We ran r2SCAN on LiGe (I4_1/a) and found that its sunlight absorbed by an opaque piece is 49 %, its daylight through a 10 nm film is 20 %, its width of hyperbolic range is 0.00 eV and its mean interband ε2 from 800 to 2500 nm is 16.
When Ba4PbTeBr2 (P2/m) is calculated with r²SCAN+rVV10, the sunlight absorbed by an opaque piece is 76 %, the daylight through a 10 nm film is 64 %, the width of hyperbolic range is 0.00 eV and the mean interband ε2 from 800 to 2500 nm is 5.5.
We ran r2SCAN on Ba5Ge4 (C2/m) and found that its sunlight absorbed by an opaque piece is 57 %, its daylight through a 10 nm film is 33 %, its width of hyperbolic range is 0.00 eV and its mean interband ε2 from 800 to 2500 nm is 12.
When La2GeS5 (Pbam) is calculated with r2SCAN, the sunlight absorbed by an opaque piece is 71 %, the daylight through a 10 nm film is 61 %, the width of hyperbolic range is 0.00 eV and the mean interband ε2 from 800 to 2500 nm is 4.3.
We ran r2SCAN on antiperovskite Y3TlC and found that its sunlight absorbed by an opaque piece is 54 %, its daylight through a 10 nm film is 29 % and its mean interband ε2 from 800 to 2500 nm is 16.
We ran r2SCAN on LaAuAsF (P4/nmm) and found that its sunlight absorbed by an opaque piece is 59 %, its daylight through a 10 nm film is 24 %, its width of hyperbolic range is 0.00 eV and its mean interband ε2 from 800 to 2500 nm is 3.1.
When BaYIn (P4/nmm) is calculated with r2SCAN, the sunlight absorbed by an opaque piece is 53 %, the daylight through a 10 nm film is 29 %, the width of hyperbolic range is 0.00 eV and the mean interband ε2 from 800 to 2500 nm is 19.
We ran r²SCAN+rVV10 on La4YBi5 (I4/m) and found that its sunlight absorbed by an opaque piece is 60 %, its daylight through a 10 nm film is 35 %, its width of hyperbolic range is 0.00 eV and its mean interband ε2 from 800 to 2500 nm is 11.
We ran r²SCAN+rVV10 on hexagonal Bi2Ge2Te5 (P-3m1) and found that its sunlight absorbed by an opaque piece is 36 %, its daylight through a 10 nm film is 7 %, its width of hyperbolic range is 0.00 eV and its mean interband ε2 from 800 to 2500 nm is 24.
When ScNiAs (P6_3mc) is calculated with r2SCAN, the sunlight absorbed by an opaque piece is 53 %, the daylight through a 10 nm film is 19 %, the width of hyperbolic range is 0.00 eV and the mean interband ε2 from 800 to 2500 nm is 12.
We ran r2SCAN on SrP3 (C2/m) and found that its sunlight absorbed by an opaque piece is 67 %, its daylight through a 10 nm film is 48 %, its width of hyperbolic range is 0.00 eV and its mean interband ε2 from 800 to 2500 nm is 1.3.
When Ca5YbO6 (C2/m) is calculated with r2SCAN, the sunlight absorbed by an opaque piece is 89 %, the daylight through a 10 nm film is 90 %, the width of hyperbolic range is 0.00 eV and the mean interband ε2 from 800 to 2500 nm is 2.4.
We ran r2SCAN on PtSc6Se5 (C2/m) and found that its sunlight absorbed by an opaque piece is 58 %, its daylight through a 10 nm film is 50 %, its width of hyperbolic range is 0.00 eV and its mean interband ε2 from 800 to 2500 nm is 23.
We ran r²SCAN+rVV10 on Bi4SeS2 (R-3m) and found that its sunlight absorbed by an opaque piece is 53 %, its daylight through a 10 nm film is 26 %, its width of hyperbolic range is 0.00 eV and its mean interband ε2 from 800 to 2500 nm is 20.
We ran r2SCAN on CrMnGaC (P6_3mc) and found that its sunlight absorbed by an opaque piece is 46 %, its daylight through a 10 nm film is 22 %, its width of hyperbolic range is 0.00 eV and its mean interband ε2 from 800 to 2500 nm is 36.
We ran r2SCAN on BaCaCu2As2 (P-3m1) and found that its sunlight absorbed by an opaque piece is 61 %, its daylight through a 10 nm film is 28 %, its width of hyperbolic range is 0.00 eV and its mean interband ε2 from 800 to 2500 nm is 1.5.